First-principles data

We ran WC on SnTlMn (I4mm, no. 107) (remark: doubtful: it includes the strain energy of another functional's geometry) and found that its formation energy per atom is 0.35 eV per atom.

We ran rev-vdW-DF2 on Mg2In2O5 (R3m) (remark: doubtful: it includes the strain energy of another functional's geometry) and found that its formation energy per atom is -2.17 eV per atom.

When AuZr2Mg (P4mm, no. 99) is calculated with PET-MAD-S 1.6 (machine-learned potential), the formation energy per atom is -0.31 eV per atom.

We ran r2SCAN on YCaS2 (P4/mmm, no. 123) and found that its formation energy per atom is -2.35 eV per atom.

We ran LDA on AgAs2F12 (P-1) (remark: doubtful: it includes the strain energy of another functional's geometry) and found that its formation energy per atom is -2.06 eV per atom.

When K2AcSbSe4 (P2/m) is calculated with PET-OMat-S (machine-learned potential), the formation energy per atom is -1.24 eV per atom.

When ZnAuSrBa (R3m, no. 160) is calculated with vdW-DF3-opt1, the formation energy per atom is -0.47 eV per atom.

We ran r2SCAN on AgScSi (P-6m2, no. 187) and found that its formation energy per atom is -0.45 eV per atom.

We ran LDA on Ga4Te3Se3 (P1, no. 1) and found that its formation energy per atom is -0.39 eV per atom.

When ZnCaSbH (R-3m, no. 166) is calculated with PBEsol, the formation energy per atom is -0.54 eV per atom.

When PdYLiGe (F-43m, no. 216) is calculated with BEEF-vdW, the formation energy per atom is -0.70 eV per atom.

We ran r2SCAN on WTaC (Cm, no. 8) and found that its formation energy per atom is -0.41 eV per atom.

We ran PBEsol on Sn2YMg (I4/mmm, no. 139) and found that its formation energy per atom is -0.51 eV per atom.

We ran r2SCAN on SnY4N2S (P-6m2, no. 187) and found that its formation energy per atom is -1.72 eV per atom.

When WTiNbSi6 (P2, no. 3) is calculated with optB88-vdW (remark: doubtful: it includes the strain energy of another functional's geometry), the formation energy per atom is -0.35 eV per atom.

When GaAl3AsSb3 (P3m1) is calculated with PBEsol+D3(BJ), the formation energy per atom is -0.06 eV per atom.

We ran r²SCAN+rVV10 on Y2ZnGeO6 (R-3, no. 148) and found that its formation energy per atom is -2.86 eV per atom.

When Al4NbSc (F-43m, no. 216) is calculated with PBEsol, the formation energy per atom is -0.41 eV per atom.

We ran AM05 on NbWTi2C4 (R3m) (remark: doubtful: it includes the strain energy of another functional's geometry) and found that its formation energy per atom is -0.59 eV per atom.

When GaIn4NAs4 (I-4, no. 82) is calculated with LAK (remark: doubtful: it includes the strain energy of another functional's geometry), the formation energy per atom is -0.34 eV per atom.

When Mo2BGa (P63/mmc, no. 194) is calculated with PBEsol, the formation energy per atom is -0.28 eV per atom.

We ran RPA@r²SCAN on LiCd2AlO4 (I-42m) and found that its formation energy per atom is -2.04 eV per atom.

We ran PET-OMAD-S (machine-learned potential) on Zn6Ru2CdCa3 (R3m, no. 160) and found that its formation energy per atom is -0.22 eV per atom.

We ran LDA on CuScGe (P-62m, no. 189) (remark: doubtful: it includes the strain energy of another functional's geometry) and found that its formation energy per atom is -0.71 eV per atom.

When Ga2HgSe2Te2 (C2, no. 5) is calculated with PBEsol, the formation energy per atom is -0.37 eV per atom.

We ran PBEsol on CdLaSn (P63/mmc) and found that its formation energy per atom is -0.61 eV per atom.

We ran r²SCAN+D3(BJ) on AlBiSb2S6 (R3m, no. 160) and found that its formation energy per atom is -0.54 eV per atom.

We ran r²SCAN+rVV10 on Al2GeS (I-42d, no. 122) and found that its formation energy per atom is -0.53 eV per atom.

When RbCs3S2 (P-4m2, no. 115) is calculated with PET-MAD-S 1.6 (machine-learned potential), the formation energy per atom is -1.24 eV per atom.

We ran LDA on MgCd4S3Te2 (R3m, no. 160) and found that its formation energy per atom is -0.65 eV per atom.

When Er2O2S (P-3m1) is calculated with r2SCAN, the formation energy per atom is -3.60 eV per atom.

We ran r2SCAN on Pb3Sn (R3m, no. 160) and found that its formation energy per atom is 0.14 eV per atom.